Task: estimate the DFT (r2SCAN) result for HfPdAu [I4mm].
Answer: electronic density of states at the Fermi level N(E_F) 0.33 per eV per atom

Task: estimate the r²SCAN+rVV10 result for La6GeAs2S3 [No. 12].
Answer: electronic density of states at the Fermi level N(E_F) 0.32 per eV per atom

Q: What does DFT (r2SCAN) give for Sc3Ni [No. 71]?
A: The electronic density of states at the Fermi level N(E_F) is 1.05 per eV per atom.

Q: What does DFT (r2SCAN) give for Hf5Mn4Pt [No. 123]?
A: The electronic density of states at the Fermi level N(E_F) is 0.77 per eV per atom.

Q: What does DFT (r2SCAN) give for LaRhIn [No. 11]?
A: The electronic density of states at the Fermi level N(E_F) is 0.62 per eV per atom.

Task: estimate the DFT (r2SCAN) result for Ir2AgGa2 [P4/mbm].
Answer: electronic density of states at the Fermi level N(E_F) 0.39 per eV per atom

Task: estimate the DFT (r2SCAN) result for LiPuZrS4 [No. 74].
Answer: electronic density of states at the Fermi level N(E_F) 0.044 per eV per atom

Q: What does DFT (r2SCAN) give for Y5Hf3N8 [No. 166]?
A: The electronic density of states at the Fermi level N(E_F) is 0.20 per eV per atom.

Task: estimate the DFT (r2SCAN) result for Sc12Co5In [No. 71].
Answer: electronic density of states at the Fermi level N(E_F) 0.50 per eV per atom

Task: estimate the DFT (r2SCAN) result for Co3Pd5 [No. 123].
Answer: electronic density of states at the Fermi level N(E_F) 0.79 per eV per atom

Q: What does DFT (r2SCAN) give for Mn3PdPt12 [No. 123]?
A: The electronic density of states at the Fermi level N(E_F) is 0.75 per eV per atom.

Q: What does DFT (r2SCAN) give for BaAg2In5 [No. 71]?
A: The electronic density of states at the Fermi level N(E_F) is 0.33 per eV per atom.

Q: What does DFT (r2SCAN) give for Pd5Sb2 [No. 12]?
A: The electronic density of states at the Fermi level N(E_F) is 0.42 per eV per atom.

Q: What does r²SCAN+rVV10 give for Y6Ge2BiSe3 [No. 12]?
A: The electronic density of states at the Fermi level N(E_F) is 0.19 per eV per atom.

Q: What does DFT (r2SCAN) give for Pd5PtIn2 [No. 55]?
A: The electronic density of states at the Fermi level N(E_F) is 0.75 per eV per atom.

Task: estimate the DFT (r2SCAN) result for Hf2ZrRu3 [No. 123].
Answer: electronic density of states at the Fermi level N(E_F) 0.20 per eV per atom

Q: What does DFT (r2SCAN) give for Ba2Pd6AgGe [No. 12]?
A: The electronic density of states at the Fermi level N(E_F) is 0.34 per eV per atom.

Task: estimate the r²SCAN+rVV10 result for Ca2LaInN [No. 123].
Answer: electronic density of states at the Fermi level N(E_F) 0.67 per eV per atom

Task: estimate the DFT (r2SCAN) result for Au7In2SnSb2 [C2/m].
Answer: electronic density of states at the Fermi level N(E_F) 0.31 per eV per atom

Q: What does DFT (r2SCAN) give for TbFeSi [No. 129]?
A: The electronic density of states at the Fermi level N(E_F) is 0.77 per eV per atom.

Task: estimate the DFT (r2SCAN) result for NiZn3 [No. 139].
Answer: electronic density of states at the Fermi level N(E_F) 0.34 per eV per atom

Q: What does r²SCAN+rVV10 give for Ta2WTe2Se4 [P3m1]?
A: The electronic density of states at the Fermi level N(E_F) is 0.34 per eV per atom.

Q: What does DFT (r2SCAN) give for Sc4Ir3Pt [No. 166]?
A: The electronic density of states at the Fermi level N(E_F) is 0.53 per eV per atom.

Q: What does DFT (r2SCAN) give for ordered Hf0.5Ti0.5Ni [No. 166]?
A: The electronic density of states at the Fermi level N(E_F) is 0.52 per eV per atom.